When Ca3TaSb5 [P6_3/mcm] is calculated with DFT (r2SCAN), the enthalpy of formation is -0.68 eV/atom.
When LuCoH6 [R-3m] is calculated with DFT (r2SCAN), the mean atomic volume is 7.0 Å³ per atom.
We ran r2SCAN+rVV10 on KCuF4 [P4/mbm] and found that its highest magnetic moment on any atom is 1.12 μ_B, its saturation magnetization is 0.00 T and its energy of the lowest non-ferromagnetic order relative to the ferromagnetic state is -208.1 meV per magnetic atom.
When KCuGa2Ge2 [R-3m] is calculated with HSE06+D3, the mean atomic volume is 21.4 Å³ per atom.
We ran DFT (PBE) on Gd2OsB6 [Pmma] and found that its compression modulus is 201 GPa.
When CsNaIBr [P4/nmm] is calculated with hybrid DFT (HSE06), the computed direct band gap is 4.77 eV, the theoretical density is 3.47 g/cm³ and the ΔE vs. competing phases is 35 meV/atom.
We ran r2SCAN+U on MnF4 [P-1] (remark: the magnetic order is undecided) and found that its magnetic moment per atom is 0.60 μB per atom.
We ran r2SCAN+rVV10 on Gd(OH)3·H2O [P2_1] and found that its ΔE vs. competing phases is 13 meV/atom.
We ran r2SCAN+rVV10 on Na(HF)2F·H2O [P-1] and found that its enthalpy of formation is -1.81 eV/atom.
When CeFe2B2C [I4/mmm] is calculated with DFT (r2SCAN), the compression modulus is 143 GPa.
When AgRuO3 [Pnma] is calculated with DFT (r2SCAN), the computed E_gap is 0.00 eV.
We ran r2SCAN+rVV10 on Ba2CuTeO6 [I4/mmm] and found that its enthalpy of formation is -2.08 eV/atom.